Simulation summary

rev-vdW-DF2 gives Al(111) with one Al atom 4.7 Å below the surface replaced by Pd a vertical offset of Pd above the highest atoms of the clean substrate of -4.81 angstrom, an off-centre displacement of the palladium atom of 0.11 angstrom, a minimum Pd–Al interatomic distance of 2.80 angstrom, a Bader net atomic charge Q(Pd) of -1.63 e and a maximum atomic displacement d_max in the host of 0.17 angstrom.